Computed values

* freestanding (101)-oriented ZrO<sub>2</sub> thin film 6 cation layers thick, cut from the ferroelectric orthorhombic Pca2_1 phase, polar axis c, bare: r2SCAN+rVV10 (remark: not checked against measurements; it may have no barrier to the lower form; only metastable) mean bond length of O bound to 2 cations (at the polarization's positive face) 2.01 Å, mean Bader charge of O bound to 2 cations (at the polarization's positive face) -1.26 e, mean bond length of O bound to 3 cations (at the polarization's positive face) 2.15 Å, mean Bader charge of O bound to 3 cations (at the polarization's positive face) -1.32 e
* cubic calcium difluoride, N<sub>i</sub> defect, in the growth that favours it most, with chemical potentials relative to the elements of -1.03 eV for N: r2SCAN with HSE06 band edges (remark: a lower state may be missing; the guest may have taken a host atom's site; an unsure finite-size correction; not checked against measurements) formation energy with Fermi level at valence band top (charge -3) 27.00 eV
* a-HfO<sub>2</sub> with an OH site density of 6.7 sites/nm², reaction O-H* + Hf(NEtMe)4 → O-Hf(NEtMe)3* + HNEtMe (Hf(NEtMe)4 = tetrakis(ethylmethylamido)hafnium) at a full inhibitor layer of butanethiol (bound by BuSH + OH* → C4H9S* + H2O; 3.3 per nm²), 1.19 nm² cell, gas at 10 Pa: transition-state theory on r2SCAN+rVV10 (remark: not checked against measurements; a surface atom is drawn up, over an unknown barrier; from a constrained structure, not a true saddle; one patch of a glass that a learned potential made; the separated products may be too high; with estimated vibrations) log10 of the net rate per site in s⁻¹, ignoring competing reactions (150 °C) -14.8, log10 of the net rate per site in s⁻¹, ignoring competing reactions (250 °C) -13.4, log10 of the net rate per site in s⁻¹, ignoring competing reactions (350 °C) -12.4
* an N vacancy near the interface of Si4O5N2 on Si(001), 0.6 Å into the Si from interface 1, at a site bonded to 3 Si: HSE (remark: one site in one model) net spin moment (charge state -1) 0.00 μB, shortest distance across the vacancy, Si-Si (charge state -1) 2.32 Å
* isolated neutral Na–Ba atom pair, lowest electronic state found, the interaction energy over the bare nuclei's repulsion: scalar-relativistic r2SCAN (remark: not checked against measurements) screening function (3 Å apart) 5.22e-05, screening function (3.25 Å apart) -6.46e-05, screening function (3.5 Å apart) -0.000141
* amorphous In-Zn-O with In:Zn = 2:1, O atom (bonded to 2 In and 1 Zn; 3.52 Å from the defect) at an O vacancy (charge +2; the missing O was bonded to 4 In; nearest metals In at 2.0 Å, In at 2.1 Å, In at 2.3 Å, In at 2.6 Å and In at 3.4 Å): HSE06 on r2SCAN geometries (remark: such values missed their lab check; a learned potential made the glass) quadrupole coupling C_Q of ¹⁷O 5.34 MHz
* TaC (Fm-3m), interstitial Cl, Cl takes a site of C and pushes that atom out, under 1 bar of Cl2, if no compound forms: RPBE on rescaled r2SCAN geometries (remark: not checked against measurements; the small cell strains the interstitial, raising its energy) log10 of the solubility in Cl atoms per host atom (100 °C) -118.8, log10 of the solubility in Cl atoms per host atom (400 °C) -67.7, log10 of the solubility in Cl atoms per host atom (800 °C) -43.9
* pristine Cu(111), tetrakis(dimethylamido)hafnium adsorbed on a full inhibitor layer of methanethiol (bound by MeSH → CH3S* + ½ H2; 6.1 per nm²), less one molecule per cell,, 1.48 nm² cell: rev-vdW-DF2//r2SCAN+rVV10 (remark: not checked against measurements; the inhibitors move aside, over an unknown barrier) molecular adsorption energy (negative if bound) -0.33 eV
* a-Al<sub>2</sub>O<sub>3</sub> with an OH site density of 7.2 sites/nm², octylphosphonic acid adsorbed, 2.22 nm² cell, gas at 10 Pa: transition-state theory on ωB97M-V//r2SCAN+rVV10 (remark: not checked against measurements; includes a surface proton's move; one patch of a glass that a learned potential made; the slab has a lower form) log10 of the equilibrium fractional coverage by the intact molecule, ignoring reactions (250 °C) 0.0
* 2×1-reconstructed Si(100) with both atoms of each dimer terminated by one H apiece, (1-ethyl-1,4-cyclohexadiene)(ethylbenzene)ruthenium adsorbed, 1.18 nm² cell: transition-state theory on optB88-vdW//r2SCAN+rVV10 (remark: not checked against measurements) log10 of the rate constant of molecular desorption in s⁻¹ (150 °C) 9.3, log10 of the rate constant of molecular desorption in s⁻¹ (250 °C) 11.0, log10 of the rate constant of molecular desorption in s⁻¹ (350 °C) 12.2, log10 of the rate constant of molecular desorption in s⁻¹ (450 °C) 13.0
* (Y, Si)-codoped HfO<sub>2</sub> in the antipolar Pbca structure (12.5% and 6.25% cation substitution, respectively, with compensating vacancies at 3.12% of O sites), stress-free, one quasi-random Hf26Y4Si2O62 cell: r²SCAN (remark: not checked against measurements; the polar phase is strongly distorted) energy relative to the polar Pca21 phase 4.8 meV per formula unit
* RuAl (Pm-3m), O trapped at a vacancy of Al, O next to 2 Al and 2 Ru, one Ru atom moved from its own site to a site of Al, including the vacancy's formation, O taken from O2 gas, removed Al referred to the pure element: PBEsol on rescaled r2SCAN geometries (remark: not checked against measurements) solution energy (without zero-point energy) 2.06 eV, solution energy (with zero-point energy from r2SCAN) 2.08 eV
* SiIOC(CH<sub>3</sub>)(CHC(CH<sub>3</sub>)(O))(ads) → acac(ads) + SiI(ads) on NiSi(111) (Ni/Si-terminated), acac: acetylacetonate: RPBE//rev-vdW-DF2 (remark: the barrier may be too low, as DFT didn't follow the whole path) activation barrier from the adsorbed reactant 0.35 eV
* amorphous Ga-Zn oxide (Ga:Zn = 1:5), Zn atom (bonded to 4 O; 4.00 Å from the defect) at an O vacancy (charge 0; the missing O was bonded to 1 Ga and 3 Zn; nearest metals Zn at 1.3 Å, Zn at 1.6 Å, Zn at 1.8 Å, Ga at 2.3 Å and Zn at 3.3 Å): HSE06 on r2SCAN geometries (remark: such values missed their lab check; a learned potential made the glass) quadrupole coupling C_Q of ⁶⁷Zn -27.4 MHz
* F-43m phase of GaAs with Si-for-As substitution at 6.25% of the As positions (doping level 1.4×10²¹ cm⁻³), periodic array of neutral dopants, at the undoped r2SCAN lattice, no spin-orbit coupling: r²SCAN (remark: not checked against measurements) Fermi level below the valence band edge 0.324 eV, Fermi level below the conduction band edge 1.270 eV
* m-phase HfO<sub>2</sub>(001) on an amorphous SiO<sub>2</sub> layer, O vacancy with added 2 H (charge 0; 0.3 Å into the amorphous SiO2 from the interface; nearest its centre are O at 1.8 Å, H at 2.0 Å and O at 2.2 Å) in a stack: PBEsol on HSE06 geometries (remark: atoms' shifts narrowly missed their lab check; one small model of the interface; atoms move off their sites) initial-state O 1s binding-energy shift caused by the defect (one atom 1.8 Å from the defect's centre) 0.18 eV, initial-state O 1s binding-energy shift caused by the defect (one atom 2.2 Å from the defect's centre, the lower in value of 2 sorts there) -2.03 eV, initial-state O 1s binding-energy shift caused by the defect (one atom 2.2 Å from the defect's centre, the higher in value of 2 sorts there) -0.03 eV, initial-state O 1s binding-energy shift caused by the defect (one atom 2.4 Å from the defect's centre) -0.09 eV, initial-state Si 2p binding-energy shift caused by the defect (one atom 2.5 Å from the defect's centre, the lower in value of 2 sorts there) -0.51 eV, initial-state Si 2p binding-energy shift caused by the defect (one atom 2.5 Å from the defect's centre, the higher in value of 2 sorts there) -0.04 eV
* gaseous BOF2, name: difluorooxoboron: ωB97M-V//ωB97X-D3(BJ) (remark: not checked against measurements) vertical ionization energy 13.93 eV, adiabatic ionization energy 13.13 eV, vertical electron affinity 3.09 eV, adiabatic electron affinity 3.67 eV, anion vertical detachment energy 4.27 eV
* ZnSe (zinc(II) selenide), N<sub>i</sub> defect: G0W0 from r2SCAN + r2SCAN relaxation energies (remark: a lower state may be missing; the host's gap may be too narrow; not converged with the cell's size; not checked against measurements) transition level above valence band (0/-1) 2.12 eV
* Heusler InAg<sub>2</sub>Li (Fm-3m): RPBE (remark: not checked against measurements) product ρλ of resistivity and mean free path (constant mean free path) 10.1 ×10⁻¹⁶ Ω m²
* gas-phase reaction Sn(iPr)4 → Sn(iPr)3 + iPr: a collision-limit estimate on PBE0-D3(BJ) (remark: not checked against measurements) log10 of an upper bound on the high-pressure rate constant in s⁻¹ (200 °C) -5.9, log10 of an upper bound on the high-pressure rate constant in s⁻¹ (300 °C) -1.3, log10 of an upper bound on the high-pressure rate constant in s⁻¹ (400 °C) 2.0
* otherwise H-passivated 4H-SiC(000-1), reaction SiH3* → SiH2* + H* (decomposition of an adsorbed fragment; the group's H moves to a surface C atom that is two bonds from its site) at two neighbouring top atoms (C-SiH3 and bare C), 0.98 nm² cell: RPBE//r2SCAN+rVV10 (remark: not checked against measurements) reaction energy -0.46 eV
* HfO<sub>2</sub>, tetragonal, S.G. P42/nmc, 6.25% of cation sites occupied by Ti, clamped to the polar phase's (001) plane at -3% biaxial strain, in its own lowest orientation, one quasi-random Hf30Ti2O64 cell: HSE06 on r2SCAN+rVV10 geometries (remark: not checked against measurements; the tetragonal cell is distorted, and is tetragonal only on average) calculated band gap (counting any defect levels) 5.22 eV
* zinc-blende aluminium phosphide (F-43m), Y<sub>Al</sub> defect, in the growth that favours it most, with chemical potentials relative to the elements of -3.71 eV for Y and -1.45 eV for Al: r2SCAN with HSE06 band edges (remark: the defect may not keep this charge in a larger cell; not checked against measurements) formation energy with Fermi level at valence band top (charge -1) 5.17 eV
* As dangling bond with two Ga and one Al back bonds near the interface between Al<sub>2</sub>O<sub>3</sub> and As-terminated GaAs(001), 1.0 Å into the GaAs from interface 2, the lower As-terminated (001) face of GaAs against Al2O3, total charge +1, reaction: As-H + H on an anion → bare As + H2: r²SCAN (remark: one path at one site in one model; the bonds that change differ from those named; an end point may not be fully relaxed; more than one step, with one saddle converged; the path dips below its start; the reactants have a lower arrangement; a lower spin state wasn't relaxed; not checked against measurements) forward barrier 0.17 eV